DFT results

formula; space group; functional; computed band gap [eV]
Na2CuSbS4; I-4, #82; HSE06; 2.11
Y2Os3Si5; P4/mnc, #128; r2SCAN; 0.00
LiGdAg8Cd2Ge4Te8Se8; C2; HSE06; 1.01
K12Hg2BiTe5; R-3m; DD-r²SCANH with spin-orbit coupling; 1.97
Bi3Sc2IrO9; P-3, #147; HSE06+D3; 2.54
Heusler Ru2TaGa; Fm-3m, #225; HSE06; 0.33
HfCd; P-3m1; r2SCAN; 0.00
AgCu2TaTe2S2; P222, #16; DD-r²SCANH with spin-orbit coupling; 2.18
Sr23CePoTe7O48; P1; r²SCANh; 2.05
WIr7; Fm-3m; r2SCAN; 0.00
KBa3SbTe2; Cc, #9; HSE06; 2.21
Mn3Fe3As2P; P-62m, #189; r2SCAN; 0.00
W8O23(O2); P1, #1; HSE06; 2.52
CsTi24O6N21; Cm, #8; r2SCAN; 0.00
Sr2Ga2O5; Ima2, #46; r2SCAN; 2.38
Zn2GaO2N; Cmc21; HSE06; 2.61